| Formula | Symmetry | Case | Method | Remark | Result |
|---|---|---|---|---|---|
| BaCrO6SrTa | F-43m | at 6 GPa | DFT-PBEsol | not the ground state | maximum spin magnetic moment on a single atom 2.353 μB |
| BaCoCuIr | Cm | - | DFT (LDA) | - | net spin moment 0.30 μB/atom |